Computed values

Task: estimate the HSE06 + Boltzmann transport with a constant mean free path result for Cu3Au-type PdCu3 (r2SCAN lattice parameters and atomic positions) (remark: the same calculation in r2SCAN missed its lab check).
Answer: ordinary low-field Hall coefficient RH at 295 K (negative for electrons) -0.218 ×10⁻¹⁰ m³/C

Q: What does r2SCAN+rVV10 give for AlMe2Cl on clean GaN(10-10) (associative (non-dissociative) adsorption at 1.01 nm⁻²) (remark: at best metastable, as a reacted form is lower in r2SCAN+rVV10)?
A: The deformation energy of the substrate is 0.33 eV, the molecular deformation energy on adsorption is 1.00 eV, the interaction energy of the deformed adsorbate and surface is -4.27 eV and the change in nonlocal dispersion energy on adsorption is -0.42 eV.

Task: estimate the r2SCAN-D4//ωB97X-D3(BJ) result for gaseous GeCl3(NEt2) (name: trichloro(diethylamino)germane) (remark: not checked against measurements).
Answer: vertical ionisation energy (VIE) 8.60 eV, adiabatic electron affinity (AEA) 1.54 eV and vertical electron detachment energy of the anion 3.06 eV

Task: estimate the DD-PBE0 result for Cl interstitial in amorphous In-Ga-O (In:Ga = 2:1) (for EF at the CB minimum and ½Cl2 as the reservoir, at the position where Cl settles at charge -1 as chloride, with bond distances of 2.33 Å to Ga and of 2.64 and 2.92 Å to In) (remark: a learned potential made the glass; not checked against measurements; one site in one model; includes a lasting rearrangement of the glass).
Answer: defect formation energy, q = -1 -0.75 eV

Q: What does PBEsol ΔSCF on r2SCAN+rVV10 geometries give for a surface Hf atom (bonded to 6 O, and to N of the adsorbate; 1.6 Å below the adsorbate-free surface's top heavy atom) beside the adsorbed product of the step O-H* + SiMe2(NMe2)2 → O-SiMe2(NMe2)* + HNMe2 on hydroxylated monoclinic HfO2(-111), with 2.3 terminal OH and 2.3 bridging OH per nm² (coverage 0.76 per nm²) (remark: its lab check passed, but had no case like this; the product may have lower forms; less sure for a transition metal in a compound)?
A: The Hf 4f7/2 relative binding energy (substrate line set to zero) is 0.17 eV.

Q: What does harmonic transition-state theory on RPBE//rev-vdW-DF2 give for the reaction Mo(CH2CHCH2)4* → Mo(CH2CHCH2)3(CH2CHCH)* + H* on Mo(110) (remark: the barrier may be too low, as DFT didn't follow the whole path)?
A: The log10 of the forward rate coefficient in s⁻¹ at 200 °C is 3.7, the log10 of the forward rate coefficient in s⁻¹ at 300 °C is 5.3, the log10 of the forward rate coefficient in s⁻¹ at 400 °C is 6.5, the log10 of the reverse rate coefficient in s⁻¹ per surface site at 300 °C, for unit coverages of the reacting species is -22.5 and the log10 of the reactive sticking coefficient at 300 °C is -6.5.

Q: What does HSE06 (partly with r2SCAN force constants) + T-matrix and Boltzmann transport give for Cr on Ga's site in beta-Ga2O3 (space group C2/m) (octahedral Ga site, neutral, 3 unpaired electrons, 1e20 defects/cm³, 300 K, relaxation-time approximation) (remark: the same calculation in r2SCAN missed its lab check; leaves out scattering by the defect's spin or reorientation)?
A: The phonon frequency at 50% cumulative lattice thermal conductivity is 2.2 THz and the phonon MFP Λ at κ_cum/κL = 50% is 77 nm.

Task: estimate the r2SCAN+rVV10 result for the etch step *Co + *Cl → CoCl(g) (the Co is an adatom, and takes Cl from the terrace) on Co(0001) with 1.2 Cl per nm² on its terrace (0.84 nm² cell).
Answer: transition-state Bader charge of the reacting Cl atom -0.60 e

Task: estimate the ωB97M-V/C-PCM//B3LYP-D4 result for the aqueous cleavage of the Si-N bond of Si(NH2)2F-NHSiH3 (a cluster model of silicon nitride) by OH⁻ with N(CH3)4⁺ (3 further explicit waters, etchant at 1 mol/L, its parts already together, associative path) (remark: this method missed its lab check; the change with temperature is unreliable; probably overstates the barrier, as another protonated group would leave first; ωB97M-V's Si-N barriers are far below those from measured etch rates).
Answer: base-10 logarithm of the per-bond Eyring rate in s⁻¹ at 80 °C and a pre-associated etchant concentration of 1 mol L⁻¹ 4.6

Q: What does PBEsol on r2SCAN geometries give for Ta vacancy migration in tantalum(III) nitride (TaN) (space group P-6m2, #187) (self-diffusion, element-rich limits from the pure elements or the onset of spontaneous vacancy formation, other compounds neglected) (remark: the same calculation in r2SCAN missed its lab check; diffusion in real samples may be far faster)?
A: The activation energy for diffusion including vacancy formation in the tantalum-rich limit is 7.54 eV and the activation energy for diffusion including vacancy formation in the nitrogen-rich limit is 4.87 eV.

Q: What does PBE0-D3(BJ) give for gaseous [Mg(iBu)2]2?
A: The permanent dipole moment is 1.60 D, the HOMO energy level is -5.95 eV, the calculated ΔE_HOMO-LUMO is 5.38 eV, the ZPVE is 1264.8 kJ mol⁻¹, the absolute entropy at 298 K (standard state) is 740 J/(mol K) and the harmonic wavenumber of the strongest infrared band is 3088 cm⁻¹.

Task: estimate the binary-encounter-Bethe (BEB) theory on Hartree-Fock orbitals with an ωB97M-V threshold result for gaseous GeCl3(NiPr2) (name: trichloro(diisopropylamino)germane) (remark: not checked against measurements).
Answer: total electron impact ionisation cross-section at 10 eV 0.207 Å², total electron impact ionisation cross-section at 12 eV 0.511 Å², total electron impact ionisation cross-section at 15 eV 2.54 Å², total electron impact ionisation cross-section at 20 eV 9.02 Å², total electron impact ionisation cross-section at 30 eV 18.6 Å² and total electron impact ionisation cross-section at 50 eV 26.9 Å²

Q: What does r²SCAN give for the (H_i–Ga_Hf) defect complex in ordered Hf0.5Zr0.5O2 (space group Pc, #7) (polar orthorhombic phase, Hf and Zr in alternate (001) planes, charge -2, atom: Hf with 1 H at 1.98 Å and 7 O at 2.06 to 2.47 Å, 2.0 Å from the defect)?
A: The ground-state Bader charge of Hf is 2.59 e and the defect-induced change in the Bader charge on hafnium is -0.08 e.

Task: estimate the TASK result for a regular Si–Si linkage near the (001) Si/SiO2 interface (model #3) (1.6 Å on the Si side of interface 1, site with 1 O and 3 Si bonded neighbours) (remark: one site in one model; one charge is only metastable; the same calculation in HSE06 missed its lab check).
Answer: (+2/+1) charge transition level above the Si VBM -0.56 eV, (+2/0) charge transition level above the Si VBM -1.08 eV and (+1/0) charge transition level above the Si VBM -1.60 eV

Task: estimate the r2SCAN-D4//ωB97X-D3(BJ) result for the gas-phase dissociative ionization e⁻ + SiCl2(NEt2) → SiCl(NEt2)⁺ + Cl + 2 e⁻ (remark: not checked against measurements).
Answer: 0 K thermochemical threshold energy 11.00 eV

Q: What does PBEsol on HSE06 geometries give for a vacancy of Zn in InGaZnO4 (space group P2/m) (Ga and Zn ordered in rows, charge -1, spin 1/2, about Cs symmetry, nucleus: O with 1 Zn at 2.02 Å and 3 In at 2.15 to 2.19 Å, 2.71 Å from the atom with the most spin) (remark: this charge is never the stable one)?
A: The ¹⁷O Fermi contact term is 1.19 MHz, the anisotropic ¹⁷O hyperfine coupling constant b (A∥ = a + 2b) is -10.2 MHz and the N↑ − N↓ in the atom's Voronoi cell is 0.060 electrons.

Q: What does HSE06 give for near-interface O vacancy in Al2O3/GaN(0001) (depth 3.6 Å in a-Al2O3 from interface 1 with the Ga face (0001) of GaN, site with 3 Al neighbours) (remark: one site in one model)?
A: The total spin magnetisation in charge state +2 is 0.00 μ_B and the shortest distance between Al atoms on opposite sides of the vacancy, charge state +2 is 3.50 Å.

Task: estimate the PBE0-D3(BJ)//ωB97X-D3(BJ) result for dissociative electron ionisation of isolated Mg(OAc)2 (products: Mg(OAc), rearranged OAc⁺, 2 e⁻) (remark: not checked against measurements).
Answer: 0 K thermochemical threshold energy 13.15 eV

Task: estimate the r2SCAN on r2SCAN+rVV10 geometries result for a C atom (bonded to 3 C; the lower in binding energy of 2 such) of gaseous 2,4-dimethyl-1,3-pentadiene (Hdmpd) (isolated-molecule calculation).
Answer: ground-state Bader charge of C 0.07 e and Bader charge of C with the core hole (hole charge included) -1.18 e

Q: What does PBE0-D3(BJ)//ωB97X-D3(BJ) give for the gas-phase dissociative ionization e⁻ + TaMe → Ta⁺ + CH3 + 2 e⁻ (remark: not checked against measurements; an atom's spin-orbit lowering may be too small)?
A: The 0 K thermochemical threshold energy is 9.93 eV.

Task: estimate the DD-RSH-CAM result for Gd on C's site in 4H-SiC (space group P63mc) (on the 2a site with 4 Si neighbours at a mean 1.89 Å) (remark: a charge may not be stable; an unsure finite-size correction; this method missed its lab check; 4f levels left out).
Answer: (4+/5+) charge transition level above the VBM 0.16 eV and (4+/5+) charge transition level below the CBM 3.18 eV

Task: estimate the HSE06 result for Sr-Ti co-doped wurtzite AlN with 8.33% Sr and 8.33% Ti on the cation sites (cell and ions relaxed to zero stress, one Al40Sr4Ti4N48 SQS cell, single ferroelectric domain) (remark: not checked against measurements).
Answer: e33 1.48 C/m², e31 -0.47 C/m², e15 -0.35 C/m² and piezoelectric modulus e31,f of a laterally clamped film -1.03 C/m²

Task: estimate the r²SCAN result for substitutional F on the O site in amorphous In-Zn-O (In:Zn = 2:1) (original O-site coordination: 1 Zn + 3 In at 2.09, 2.15, 2.17 and 2.21 Å, respectively) (remark: a learned potential made the glass; not checked against measurements; one site in one model).
Answer: energy of the oxygen vacancy filling reaction with half a molecule of F2 (defect charge +2 unfilled and +1 filled, Fermi level at the conduction band minimum, negative if favoured) -4.37 eV

Task: estimate the PBEsol on r2SCAN+rVV10 geometries result for Ga-doped rutile TiO2 with 2 Ga replacing Ti and 2 interstitial Li per 8 formula units (lowest-energy configuration found, relaxed to zero stress, space group C2, parent rutile axes with a ≤ b) (remark: this method missed its lab check; functionals give different forms of the rutile cell).
Answer: electronic contribution to the permittivity along a 5.23, optical dielectric constant along the b axis 5.11 and high-frequency dielectric constant along c 6.51